Calculated properties

According to HSE06+D3, AsCl2FO [P21/c, monoclinic] (at 2 GPa) has an atomic volume of 20.7 Å³ per atom.
At the r2SCAN level, Cs4KRbSb2 [P-6m2, hexagonal] shows a m_e* of 0.20 m_0.
At the SevenNet-0 (machine-learned potential) level, CuZn2AlTe4 [Aem2] shows a bulk elastic modulus of 47 GPa.
At the PET-OMat-S (machine-learned potential) level, Bi2Ca2CsK [P4mm, tetragonal] shows an atomic volume of 44.3 Å³ per atom.